First-principles data

According to vdW-DF-C09, LaNiCu2 [R3m, rhombohedral] has a DOS within ~0.4 eV of EF of 0.606 states/eV per atom.
At the PET-OMat-S (machine-learned potential) level, the (10-10) surface of BaCu2Al [P63/mmc] (3.7 Å film) shows a surface energy σ of 0.99 J m⁻².
According to r²SCAN, the (110) La4YGa5 surface [P4/mmm, tetragonal] (7.8 Å film) has a WF of 3.33 eV.
At the PET-MAD-S 1.6 (machine-learned potential) level, the (10-10) surface of Sc2BiSe [R-3m] (6.9 Å film) shows a surface energy σ of 0.76 J m⁻².
At the PBEsol level, a neutral strontium self-interstitial (Sr_i) in SrCaTi2N4 [P4mm, tetragonal] (32-atom cell) (remark: doubtful) shows a maximum site-projected spin moment of 0.029 Bohr magnetons.
According to PBEsol, MnCu2Al Heusler alloy [Fm-3m, cubic] has a lattice parameter a of 5.848 Å. In experiments on it, a = 5.9 Å.
At the r²SCAN level, a neutral In-on-Zn antisite in Hf4ZnInN2 [P-6m2] (32-atom cell, from the pure elements) shows a formation enthalpy of -0.28 eV.
According to r²SCAN, neutral antisite indium on the arsenic sublattice (In_As) (site 7 of 7) in In2Al5As7 [Cm, monoclinic] (42-atom cell) has a mean outward NN displacement Δr around the defect of 0.173 Å and a maximum host-atom displacement of 0.239 Å.